{"compound": "Mg3ZnO4", "space_group": "Pm-3m", "method": "HSE06", "remark": "doubtful: it includes the strain energy of another functional's geometry", "MgO–ZnO mixing energy (Fm-3m endmembers as reference) [meV atom⁻¹]": -2.119}